Computed values

ZrRuCoGa (F-43m), neutral Zr-on-Ga antisite, 32-atom cell, from the pure elements / PET-MAD-S 1.6 (machine-learned potential) / formation energy 0.47 eV